Calculated properties

When HfWSi (space group Pnma) is calculated with r²SCAN, the mean atomic volume is 16 A^3/atom. When Cs2BaCd2Se4 (space group C2/m) is calculated with PBEsol (remark: without LO-TO splitting), the highest Γ-point phonon frequency is 194 cm^-1. When Zr substituting for W (site 2 of 2) in W2TiMoSe8 (space group Cm) (1 in 4) is calculated with HSE06+D3(BJ), the energy of substitution is -1.0 eV. We ran r²SCAN on the (010) face of HfPdSi2 (space group Pmc21) (t_film = 13.9 Å) and found that its density of states N(E) averaged over approximately E_F ± 0.2 eV is 0.557 states/eV per atom. When the (100) surface of Sc2ZrAl5 (space group I4/mmm) (10.2 Å film) is calculated with r²SCAN, the mean NN distance is 2.855 Å, the film thickness measured between the outermost atomic centers is 8.641 Å and the shortest nearest-neighbor distance is 2.802 Å. When a neutral tellurium vacancy (site 1 of 4) in MgCd6Se3Te4 (space group R3m) (42-atom host supercell, chemical potentials taken from the elemental phases) is calculated with PBEsol, the E_f is 2.4 eV. We ran r2SCAN+D3(BJ)-ATM on the (100) face of La5Ir2Zn5 (space group C2/m) (t_film = 5.7 Å) and found that its γ_surf is 1.1 J m⁻². When a neutral tin vacancy in TiMoSn (space group I4/mmm) (30-site supercell) is calculated with r²SCAN, the mean outward relaxation of the nearest neighbours around the defect is -0.029 Å and the displacement d_max of the most displaced host atom is 0.263 Å. When ScHfPd6 (space group P63/mmc) is calculated with r²SCAN, the a is 5.620 Å and the unit cell dimension c is 9.218 Å. We ran HSE06 on Ni substituting for Hg in zinc-blende HgSe (space group F-43m) (1 in 16) (remark: doubtful: a hybrid seldom loses a moment, so this one has probably kept a false state from its start) and found that its total spin magnetic moment of the cell is 0.000 μB and its max. atomic spin moment m_s is 0.000 μB. When the (10-10) face of MgSc4PtCu2 (space group R-3m) (t_film = 6.7 Å) is calculated with r²SCAN, the density of states N(E) averaged over approximately E_F ± 0.2 eV is 0.824 states/eV per atom. When ZnHgSe2 (space group Cm) is calculated with r2SCAN+SOC, the electron effective mass m* is 0.05 m_e.